Simulation summary

Q: What does DFT-PBEsol give for ferric selenide in R3̄ (↑↓↑↓ spin stacking of (101̄0) planes)?
A: The average volume per atom is 16.0 Å³/atom.

Task: estimate the N12 result for cobalt gallium germanide (Co₂Ga₂Ge) in P3̄m1 (+2% biaxial strain in (0001), no Poisson relaxation).
Answer: density of states within about 0.2 eV of the Fermi energy 0.697 states/eV per atom, strain energy 11.45 meV atom⁻¹ and average in-plane normal stress (+ tensile, − compressive) 6.853 GPa

Task: estimate the DFT-r2SCAN result for magnesium vanadium oxide (MgV₂O₅) in Cmcm (-2.4% strain applied along the [001] axis).
Answer: net spin moment 0.25 μB per atom

Q: What does MVS give for In₃Al₂GaN₅As in Cm (-0.5% strain applied along the [010] axis)?
A: The density of states within about 0.4 eV of the Fermi energy is 0.068 states/eV per atom.